gas-phase reaction Ge(NEt2)2 → Ge(NHEt)(NEt2) + C2H4
functional: ωB97M(2)//PBE0-D3(BJ)
remark: not checked against measurements
reaction enthalpy at 298 K: 59.3 kJ/mol

gas-phase silyl group transfer between Ta(CH<sub>3</sub>)<sub>3</sub>Cl<sub>2</sub> and Si<sub>2</sub>H<sub>6</sub> producing Ta(SiH<sub>3</sub>)(CH<sub>3</sub>)<sub>3</sub>Cl and SiH<sub>3</sub>Cl
functional: CCSD(T)//ωB97X-D3(BJ)
remark: not checked against measurements
reaction enthalpy at 298 K: 92.3 kJ/mol

gas-phase reaction MoOF2 → MoOF + F
functional: optB88-vdW//PBE0-D3(BJ)
reaction enthalpy at 298 K: 568.8 kJ/mol

gas-phase reaction of RhCl(PF3) with H2 giving the oxidative-addition product RhH2Cl(PF3)
functional: r2SCAN-D4//ωB97X-D3(BJ)
remark: the same calculation in ωB97M-V missed its lab check on transition metals' reaction enthalpies
reaction enthalpy at 298 K: -153.3 kJ/mol

vapor-phase ligand metathesis of RuCl4 with AlH3 giving RuHCl3 and AlH2Cl
functional: CCSD(T)//ωB97X-D3(BJ)
remark: not checked against measurements; a ground state's spin is unsure
reaction enthalpy at 298 K: -156.0 kJ/mol

gas-phase abstraction CuI + H → Cu + HI
functional: PBE0-D3(BJ)//ωB97X-D3(BJ)
remark: the same calculation in ωB97M-V missed its lab check on transition metals' reaction enthalpies
reaction enthalpy at 298 K: -24.4 kJ/mol

the gas-phase oxidative addition RhCp + HI → RhHCpI
functional: ωB97M-V//ωB97X-D3(BJ)
remark: this method missed its lab check on transition metals' reaction enthalpies
reaction enthalpy at 298 K: -207.4 kJ/mol
Gibbs energy of reaction at 100 °C and 1 bar: -154.9 kJ/mol
Gibbs energy of reaction at 200 °C and 1 bar: -140.1 kJ/mol
Gibbs energy of reaction at 300 °C and 1 bar: -125.3 kJ/mol
Gibbs energy of reaction at 400 °C and 1 bar: -110.5 kJ/mol

the gas-phase reaction Ru(C2H5)Cp(CO)2 + Si(OH)4 → Ru(OSi(OH)3)(C2H5)(CO)2 + CpH, second reactant: a molecular model of a silanol, in a model with no Si-H; surface modeled: silica
functional: PBE0-D3(BJ)//ωB97X-D3(BJ) (ωB97X-V for some structures)
remark: not checked against measurements; the new group bends back onto the metal, which a surface may not allow
reaction enthalpy at 298 K: 129.1 kJ/mol

gas-phase reaction MoO2I → MoO2 + I
functional: r2SCAN+rVV10//PBE0-D3(BJ)
remark: not checked against measurements
reaction enthalpy at 298 K: 317.0 kJ/mol

the gas-phase oxidative addition Ru(CO)4 + NH3 → RuH(NH2)(CO)4
functional: CCSD(T)//ωB97X-D3(BJ)
remark: the same calculation in ωB97M-V missed its lab check on transition metals' reaction enthalpies
reaction enthalpy at 298 K: -18.0 kJ/mol

gas-phase reaction Al(hfac)Cl2 → Al(CF3C(O)CHCO)Cl2 + CF3, hfac: hexafluoroacetylacetonate
functional: optB88-vdW//PBE0-D3(BJ)
remark: not checked against measurements
reaction enthalpy at 298 K: 371.9 kJ/mol

gas-phase reaction MgF2 + H2O → MgF(OH) + HF
functional: PBE0-D3(BJ)
remark: not checked against measurements
reaction enthalpy at 298 K: 56.8 kJ/mol
reaction entropy at 298 K and 1 bar: 13 J/(mol K)

gas-phase reaction Ir(EtCp)(cod) + NH3 → Ir(NH2)(cod) + EtCpH, cod: 1,5-cyclooctadiene
functional: r2SCAN-D4//PBE0-D3(BJ)
remark: not checked against measurements; a species has a lower, rearranged form
reaction enthalpy at 298 K: 211.7 kJ/mol

gas-phase reaction GaH2(NEtMe) → GaH + HNEtMe
functional: ωB97M-V//PBE0-D3(BJ)
remark: not checked against measurements
reaction enthalpy at 298 K: 107.0 kJ/mol
Gibbs energy of reaction at 298 K and 1 bar: 64 kJ/mol
Gibbs energy of reaction at 500 K and 1 bar: 35 kJ/mol
Gibbs energy of reaction at 700 K and 1 bar: 7 kJ/mol

gas-phase reaction Y(NEtMe)3 + H2O → Y(NEtMe)2(OH) + HNEtMe
functional: ωB97M(2)//PBE0-D3(BJ)
remark: not checked against measurements
reaction enthalpy at 298 K: -76.0 kJ/mol

gas-phase reaction WCl3 → WCl2 + Cl
functional: PBE0-D3(BJ)
remark: a ground state's spin is unsure
reaction enthalpy at 298 K: 428.2 kJ/mol
reaction entropy at 298 K and 1 bar: 135 J/(mol K)